First-principles data

MgIn3(110) surface (Pm-3m, #221) / r2SCAN+rVV10 / surface formation energy: 0.63 J/m^2
CaLa2Bi2(110) surface (P4/mbm, #127) / r2SCAN+rVV10 / work function: 3.15 eV
Ti4CN3 (R-3m, #166) / r²SCAN / elongation of the equilibrium morphology: 1 / particle flatness (Wulff model): 1 / Wulff area ratio A_{hkl}/A_total for the dominant form: 100 % / surface energy weighted by Wulff facet area fractions: 1.572 J/m^2 / energy of formation for a particle 5 nanometres in size: -1.579 eV per atom / ECS sphericity: 0.81
NdNiAl4 (Cmcm, #63) / r²SCAN / elastic shear modulus: 66 GPa / modulus of elasticity: 160 GPa
Ti3Ag2(001) surface (I4/mmm, #139) / RPBE (remark: relaxed again to a c axis 9% longer than its try's) / Ead of H using RPBE: 0.15 eV / RPBE-calculated adsorption energy E_ads for OH: 0.076 eV / RPBE adsorption energy of H relative to that of OH: 0.07 eV
AgHgBr3 (P21/m), (010) surface / r2SCAN+D4 / surface formation energy: 0.13 J/m^2
Ba12NiRu3O28 (P1, #1) / r²SCAN (remark: the magnetic order is undecided) / max. atomic moment: 0.63 μB / μ0M: 0.07 T / lowest energy among non-FM spin configurations, referenced to FM: 1 meV per magnetic atom
Nb4Fe4Si7 (I4/mmm) / r²SCAN / mean energy for a set of vacant lattice sites: 1.48 eV
La5Bi4Te (Immm) / r²SCAN / magnetic moment: 0.00 Bohr magnetons per atom
Fe3B2 (Cmmm) / r²SCAN / mean atomic volume: 9.0 Å^3/atom
Ca23NiHf4O32 (Cmmm) / r²SCAN (remark: the magnetic order is undecided) / max. atomic moment: 1.67 μB / μ0M: 0.03 T / lowest energy among non-FM spin configurations, referenced to FM: -1 meV per magnetic atom
Cs3IO5(111) surface (Cmcm, #63) / r²SCAN / VBM depth below vacuum: 3.59 eV
GdPd (Cmcm) / r²SCAN (remark: the magnetic order is undecided) / max. atomic moment: 7.13 μB / μ0M: 1.89 T / Fermi-level spin polarization magnitude: 2 % / lowest energy among non-FM spin configurations, referenced to FM: 2 meV per magnetic atom; vs lab value: saturation magnetisation 2.02 T (CrB type, polycrystal, 3.95 K, vibrating sample magnetometer)
LaAgAl2 (Cmcm), (150) surface / r²SCAN / surface formation energy: 1.04 J/m^2
Cu2ZnSiTe3S (Cm, #8) / r²SCAN / crystallographic density Dx: 5.46 g/cm³ / energy relative to competing phases: 48 meV per atom / cohesion energy: 3.27 eV per atom
Ca4RhZr4Ge7O28 (P1, #1) / r²SCAN (remark: the magnetic order is undecided) / max. atomic moment: 0.45 μB / μ0M: 0.02 T / lowest energy among non-FM spin configurations, referenced to FM: 0.0 meV per magnetic atom
Ru3Rh (Pmmn, #59) / r²SCAN / elastic shear modulus: 177 GPa / modulus of elasticity: 449 GPa
baryte (barium sulfate) / r2SCAN+U ΔSCF, scaled to measurement / estimated E_abs (Ce³⁺, lowest 4f→5d): 4.58 eV
BaSrZrSnO6 (F-43m, #216) / r2SCAN+rVV10 / formation energy from the elements: -3.11 eV per atom
Ti7Rh (Im-3m) / r²SCAN / mean atomic volume: 16.5 Å^3/atom
Sb12SiO20 (I23, #197) / HSE / computed VBM–CBM gap: 3.38 eV
Tl6Te3S (P2_1/c, #14) / r²SCAN / magnetic moment: 0.00 Bohr magnetons per atom
WMoO6 (Amm2, #38) / r²SCAN / formation energy from the elements: -2.17 eV per atom
Cu4Mo5O17 (P-1, #2) / DD-r2SCANH with spin-orbit coupling / lowest direct band-to-band transition energy minus band gap in DD-r2SCANH: 0.02 eV
Y2SiTe(10-14) surface (R-3m, #166) / RPBE / Ead of O using RPBE: -1.25 eV / RPBE-calculated adsorption energy E_ads for CH3: 0.90 eV / RPBE adsorption energy of O relative to that of CH3: -2.15 eV
AgIn2SbTe2(001) surface (I-4m2, #119) / HSE06, as a correction to r2SCAN+rVV10 / ionisation energy calculated with HSE06: 5.04 eV / EA (HSE06, most stable surface): 4.41 eV
VFe3Al2 (Cmmm, #65) / r²SCAN / surface energy for the energetically favored orientation and termination: 1.68 J/m^2
Sr23CaHf4O32 (Cmmm, #65) / G0W0 with spin-orbit coupling / computed VBM–CBM gap: 5.80 eV
low cristobalite (silicon dioxide) / r²SCAN / compression modulus: 15 GPa; vs lab value: bulk modulus 16.4 GPa (α-cristobalite, 298 K, adiabatic)
UNi4Zn (F-43m) / r2SCAN+rVV10 / max. atomic moment: 1.44 μB / μ0M: 0.00 T / Fermi-level spin polarization magnitude: 0.00 % / lowest energy among non-FM spin configurations, referenced to FM: -19 meV per magnetic atom
sodium hexahydroxostannate (R-3, #148) / the RPA on parting layers (on PBEsol's orbitals, with r2SCAN+rVV10's spacing and relaxation) / RPA exfoliation energy: 18.1 meV Å⁻²
zinc hydroxyphosphate (P-1, #2) / r2SCAN+rVV10 / magnetic moment: 0.00 Bohr magnetons per atom